| Formula | Space group | System | Theory | Harmonic mean of the directional hole effective masses [mₑ] |
|---|---|---|---|---|
| ScInAlN3 | P3m1 | - | GGA-PBE | 0.625 |
| WMoSe2Te2 | P3m1, #156 | +1.5% uniaxial strain parallel to [11-20] | DFT-LDA | 1.068 |